We ran PBEsol on rutile TiO2 with 2 Sc for Ti and 2 interstitial H in 8 formula units (lowest arrangement found, stress-free, space group P1, the ideal rutile cell's axes a ≤ b, single domain at 0 K and fixed strain) (remark: the same calculation in r2SCAN+rVV10 missed its lab check; undoped rutile TiO2 comes out much too soft) and found that its c-axis relative permittivity between −1 and +1 MV/cm is 47.1, its field-induced polarization at 1 MV/cm along c (stiffer field polarity) is 4.05 μC cm⁻², its electrostatic energy density stored under a c-axis field of 1 MV/cm in the stiffer sense is 2.01 J/cm³, its electric polarisation induced by a 1 MV/cm field in the more polarisable sense of the c axis is 4.12 μC cm⁻² and its energy storage density at 1 MV/cm in the softer direction along the c axis is 2.06 J/cm³.
We ran PBEsol on interstitial Sc in ScAl in Pm-3m (having pushed one Al off its site) (remark: may depend on the cell's size; it's magnetic in only some functionals) and found that its m_loc(Sc defect), sign relative to the total moment of the cell is 0.00 Bohr magnetons.
When a substitutional N impurity at the O site in monoclinic Ga₂O₃ (O site type: 3 × Ga at mean 1.87 Å, spin polarization 1 μB at q = 0 and 0 μB at q = -1, metastable minimum used for q = -1) is calculated with r2SCAN + one-dimensional multiphonon theory with HSE06 coupling (remark: the host also self-traps holes; from an extrapolated curve; other routes probably dominate; such values missed their lab check badly, and real capture can be far faster), the direct MPE hole capture cross section at 300 K (initial charge -1) is 2.2e-17 cm².
We ran r2SCAN on hcp Ru(0001) with 7.9 H atoms per nm², deposited at random and annealed (mean of 2 samples, 101 Å² surface cell) and found that its mean Ru-H nearest-neighbour distance for bonds between added atoms and the substrate is 1.89 Å.